DFT results

CdBH$_{5}$ in #15 | B3PW91 | theoretical E$_{gap}$ 3.9 eV
CdPb$_{4}$S$_{4}$Te in #87 | MACE-MPA-0 (machine-learned potential) | E$_{f}$ -0.5 eV atom⁻¹